When InSn4 [P6/mmm] is calculated with r2SCAN meta-GGA, the root-mean-square Fermi velocity is 13.77 10⁵ m/s, the plasma frequency along a is 9.49 eV, the plasma frequency along b is 9.49 eV and the plasma frequency along c is 7.86 eV. When Ba3BiN6 [Pm-3] is calculated with r2SCAN meta-GGA, the root-mean-square Fermi velocity is 1.20 10⁵ m/s, the plasma frequency along a is 0.89 eV, the plasma frequency along b is 0.89 eV and the plasma frequency along c is 0.89 eV. We ran r2SCAN meta-GGA on LiGe [Cmcm] and found that its root-mean-square Fermi velocity is 9.53 10⁵ m/s, its plasma frequency along a is 5.73 eV, its plasma frequency along b is 3.80 eV and its plasma frequency along c is 6.18 eV. We ran r2SCAN meta-GGA on Cu3AlTe4 [Pmn2_1] and found that its root-mean-square Fermi velocity is 3.81 10⁵ m/s, its plasma frequency along a is 3.02 eV, its plasma frequency along b is 2.68 eV and its plasma frequency along c is 3.08 eV. We ran r2SCAN meta-GGA on BiCu3S4 [Pmn21] and found that its root-mean-square Fermi velocity is 2.13 10⁵ m/s, its plasma frequency along a is 1.90 eV, its plasma frequency along b is 1.90 eV and its plasma frequency along c is 2.55 eV. When orthorhombic platinum monogermanide is calculated with r2SCAN meta-GGA, the root-mean-square Fermi velocity is 7.44 10⁵ m/s, the plasma frequency along a is 4.38 eV, the plasma frequency along b is 4.94 eV and the plasma frequency along c is 4.29 eV. We ran r2SCAN meta-GGA on TiNbS [P4/nmm] and found that its root-mean-square Fermi velocity is 4.26 10⁵ m/s, its plasma frequency along a is 4.75 eV, its plasma frequency along b is 4.75 eV and its plasma frequency along c is 1.74 eV. When Zr2GaC [P6_3/mmc] is calculated with r2SCAN meta-GGA, the root-mean-square Fermi velocity is 5.74 10⁵ m/s, the plasma frequency along a is 4.62 eV, the plasma frequency along b is 4.62 eV and the plasma frequency along c is 1.85 eV. We ran r2SCAN meta-GGA on diplatinum silicide (Pt2Si) [P6_3/mmc] and found that its root-mean-square Fermi velocity is 6.19 10⁵ m/s, its plasma frequency along a is 5.45 eV, its plasma frequency along b is 5.45 eV and its plasma frequency along c is 4.72 eV. When Ta2CN [P-6m2] is calculated with r2SCAN meta-GGA, the root-mean-square Fermi velocity is 4.42 10⁵ m/s, the plasma frequency along a is 5.52 eV, the plasma frequency along b is 5.52 eV and the plasma frequency along c is 2.54 eV. We ran r2SCAN meta-GGA on Ti6C2N [P42/mnm] and found that its root-mean-square Fermi velocity is 3.31 10⁵ m/s, its plasma frequency along a is 3.34 eV, its plasma frequency along b is 3.34 eV and its plasma frequency along c is 3.92 eV. When Zn5Ga3Al3 [R3m] is calculated with r2SCAN meta-GGA, the root-mean-square Fermi velocity is 11.45 10⁵ m/s, the plasma frequency along a is 8.80 eV, the plasma frequency along b is 8.80 eV and the plasma frequency along c is 7.60 eV.